crystal & space group & case & expt. & method & remark & result \\
\hline
rock salt calcium selenide & - & - & zone-centre TO phonon 168 cm⁻¹ & HSE06+D3 & - & TO phonon at Γ 199 cm⁻¹ \\
B2 thallium chloride & - & - & zone-centre TO phonon 62.8 cm⁻¹ (infrared absorption maximum) & optB88-vdW & - & TO phonon at Γ 56.5 cm⁻¹ \\
potassium iodide (KI) & Fm-3m & - & zone-centre TO phonon 102 cm⁻¹ (NaCl type) & SCAN & - & TO phonon at Γ 103 cm⁻¹ \\
NaCl-type strontium selenide & - & - & zone-centre TO phonon 141 cm⁻¹ & PBE0 & - & TO phonon at Γ 134 cm⁻¹ \\
SrBi2Nb2O9 & Cmc21 & - & - & r²SCAN+rVV10 & the highest polar mode's & TO phonon at Γ 894 cm⁻¹ \\
chalcopyrite cadmium silicon phosphide & - & - & - & r2SCAN & the highest polar mode's & TO phonon at Γ 478 cm⁻¹ \\
silicon (Si) & - & - & zone-centre TO phonon 521 cm⁻¹ (diamond, single crystal, unstressed, Raman), zone-centre LO phonon 521 cm⁻¹ (diamond, 298 K, Raman scattering) & RPBE & - & TO phonon at Γ 499 cm⁻¹; LO phonon at Γ 499 cm⁻¹ \\
LiNiPO4 & Pnma & - & - & RPBE & the highest polar mode's & TO phonon at Γ 1055 cm⁻¹ \\
oldhamite (calcium sulfide) & - & - & zone-centre TO phonon 229 cm⁻¹ & PET-MAD, harmonic, on a structure that the potential relaxed and DFT didn't & - & TO phonon at Γ 226 cm⁻¹ \\
cubic strontium fluoride & - & - & zone-centre TO phonon 217 cm⁻¹ (fluorite, F1u mode, infrared) & r²SCAN-L & - & TO phonon at Γ 223 cm⁻¹ \\
1T-zirconium disulfide & - & - & - & PBE & the highest polar mode's & TO phonon at Γ 319 cm⁻¹ \\
rock-salt NaBr & Fm-3m & - & zone-centre TO phonon 134 cm⁻¹ (infrared reflectivity oscillator fit) & MS2 & - & TO phonon at Γ 140 cm⁻¹ \\
cassiterite (tin dioxide) & - & - & - & r²SCANh & the highest polar mode's & TO phonon at Γ 610 cm⁻¹ \\
zinc blende aluminum phosphide & - & - & zone-centre TO phonon 54.5 meV, or 440 cm⁻¹ (zincblende) & PET-OMat, harmonic, on a structure that the potential relaxed and DFT didn't & - & TO phonon at Γ 427 cm⁻¹ \\
mercury telluride (HgTe) & F-43m & - & zone-centre TO phonon 118 cm⁻¹ (300 K) & optB86b-vdW & - & TO phonon at Γ 103 cm⁻¹ \\
magnesium oxide (MgO) & - & - & zone-centre TO phonon 402 cm⁻¹ (cubic, 298 K) & PET-OMat, harmonic, on a structure that the potential relaxed and DFT didn't & - & TO phonon at Γ 370 cm⁻¹ \\
gallium nitride (GaN) & - & - & zone-centre TO phonon 533 cm⁻¹ & PBE+D3 & the highest polar mode's & TO phonon at Γ 541 cm⁻¹ \\
rock salt tin telluride & - & - & zone-centre TO phonon 3.2 meV (rock salt, 4 K) & rev-vdW-DF2 & negative for an imaginary frequency, though too near zero to be told from a real one & TO phonon at Γ -13.7 cm⁻¹ \\
zinc selenide (ZnSe) & - & - & zone-centre TO phonon 26.4 meV (zincblende, single crystal, 300 K, inelastic neutron scattering) & r²SCAN+rVV10 & - & TO phonon at Γ 209 cm⁻¹ \\
γ-CuI & F-43m & - & zone-centre TO phonon 126 cm⁻¹ (zincblende, k = 0) & r²SCAN0 & - & TO phonon at Γ 126 cm⁻¹ \\
gallium phosphide (GaP) & - & - & zone-centre TO phonon 11 THz (given as lowest phonon mode) & HSE06 & - & TO phonon at Γ 362 cm⁻¹ \\
rock-salt TmTe & Fm-3m & 4f electrons in the valence & zone-centre TO phonon 115 cm⁻¹ (IR reflectivity) & PBEsol+U & - & TO phonon at Γ 111 cm⁻¹ \\
CsCl-type cesium bromide & - & - & zone-centre TO phonon 73 cm⁻¹ (CsCl type, infrared reflectivity oscillator fit) & BLYP & - & TO phonon at Γ 43.9 cm⁻¹ \\
rock salt lanthanum monosulfide & - & - & - & HSE06 & - & TO phonon at Γ 264 cm⁻¹ \\